DFT results

| Compound | Symmetry | Case | Theory | Remark | Result |
|---|---|---|---|---|---|
| reaction Rh(cod)(Cp)* → Rh(Cp)* + cod* on Rh(111) precovered with 5.1 O per nm² | - | 1.57 nm² cell, cod: 1,5-cyclooctadiene | rev-vdW-DF2 | DFT didn't follow the whole path | Rh–C distance in the transition state, breaking bond 2.19 Å; absolute value of the transition-state imaginary frequency, frozen slab 30 cm-1; q_ads(TS), net Bader charge 0.66 e; ZPE(TS) − ZPE(reactant state) 0.02 eV |
| TiF4 adsorbed on N/Ti-terminated TiN(100) | - | - | r²SCAN+rVV10//rev-vdW-DF2 | the same calculation in rev-vdW-DF2 missed its lab check | surface binding energy of the adsorbate, E_b (negative if bound) -3.67 eV; formation energy referenced to solid Ti and gas-phase HF and H2 -9.61 eV |
| non-crystalline In–Ga–Zn oxide with [In]:[Ga]:[Zn] = 1:1:2 | - | O atom (bonded to 1 In, 1 Ga and 1 Zn; to 2 In, 1 Ga and 1 Zn without the defect; 2.63 Å from the defect) at an O vacancy holding one H (charge -1; as H on metal; the missing O was bonded to 1 In, 1 Ga and 2 Zn; nearest metals In at 1.7 Å, In at 2.1 Å, Zn at 2.2 Å, Ga at 2.7 Å and Zn at 3.2 Å) | r²SCAN | not checked against measurements; a learned potential made the glass; metals trap two of the electrons, and in HSE06 such forms are almost never as stable as charge +1; includes a lasting rearrangement of the glass; without the cell's charged background, about 0.2 eV higher per unit of positive charge; with the core hole its sign may differ | initial-state oxygen 1s core-electron binding energy minus its mean value in the film without defects -0.20 eV; O 1s BE shift (initial state only, same atom, defective minus pristine) -0.27 eV |
| carbon | Fd-3m | H_{C} defect, q = 0, 1 unpaired e⁻, off-site H, n_def = 1 × 10²⁰ cm⁻³ | HSE06 (partly with r²SCAN force constants) + T-matrix and Boltzmann transport | the same calculation in r2SCAN missed its lab check; leaves out scattering by the defect's spin or reorientation; from a small supercell, whose images affect the defect strongly | mean phonon-defect scattering rate τ⁻¹ at 4 THz from the mass perturbation V_M alone 0.032 ns⁻¹; mean phonon-defect scattering rate τ⁻¹ at 6 THz from the mass perturbation V_M alone 0.16 ns⁻¹; mean phonon-defect scattering rate τ⁻¹ at 8 THz from the mass perturbation V_M alone 0.49 ns⁻¹; mean phonon-defect scattering rate τ⁻¹ at 12 THz from the mass perturbation V_M alone 2.3 ns⁻¹; mean phonon-defect scattering rate τ⁻¹ at 16 THz from the mass perturbation V_M alone 7.8 ns⁻¹; mean phonon-defect scattering rate τ⁻¹ at 24 THz from the mass perturbation V_M alone 37 ns⁻¹ |